Simulation summary

At the MACE-MPA-0+D3(BJ) (machine-learned potential) level, PtS2 (P-3m1) (+2% uniaxial strain along [1-100]) (remark: doubtful: it relaxed to a cell whose proportions differ from the given one's by over 8%) shows an elastic strain energy of 2.991 meV/atom and a σ_uniaxial (tensile > 0) of 2.707 GPa.

According to PET-OMAD-S (machine-learned potential), Cd6SeSTe4 (P3) (uniaxial ε_[1-100] = +2.4%, ε⊥ = 0) has an elastic strain energy of 3.523 meV/atom and a σ_uniaxial (tensile > 0) of 1.461 GPa.

At the GGA-PBE level, Cu5Ni3Pt2 (C2/m) (-3% [100] uniaxial strain) shows an elastic strain energy of 7.798 meV/atom and a σ_uniaxial (tensile > 0) of -6.475 GPa.

At the PET-MAD-S 1.6 (machine-learned potential) level, InCr2 (I4/mmm) (strained +5.4% in shear between [100] and [001]) shows an elastic strain energy of 6.662 meV/atom and a shear stress component of 3.213 GPa.